Calculated properties

At the PET-OMat-S (machine-learned potential) level, tetragonal Pb3Si7 in #119 shows a lowest optical phonon frequency at Γ (imaginary shown as negative) of 17.55 cm⁻¹. According to DFT-LDA, orthorhombic AsNbO4 in #65 (on the lattice of SbNbO4) has an average nearest-neighbor distance of 2.042 Å and a mean bond length between the As site and its 6 nearest neighbours of 2.195 Å.